Calculated properties

formula & case & functional & result \\
\hline
transition state of the gas-phase protolysis Ti(CH3CH(CH3)O)4 + HCl → Ti(CH3CH(CH3)O)3Cl + CH3CH(CH3)OH & reaction path with 2S+1 = 1 & ωB97X-D3(BJ) & distance between the Ti and O atoms of the bond being broken 1.93 Å; Mayer bond order of the scissile titanium–oxygen bond 0.60; distance between the H and Cl atoms of the bond being broken 1.57 Å; Mayer bond order of the scissile hydrogen–chlorine bond 0.54; bond-forming Ti···Cl distance 3.46 Å; Mayer bond index for the forming Ti-Cl bond 0.16 \\
INT3 of Ti-O bond cleavage in the Ti(OH)F2-OTi(OH)3 cluster model of TiO2 by H3PO4 in aqueous solution & 3 further explicit waters, etchant at 1 mol/L, a path on which the metal first binds the new group; at this point: with the bond whole and a new group other than water on the metal & B3LYP-D4/C-PCM & Ti–O_LG distance (LG: leaving group) 2.064 Å \\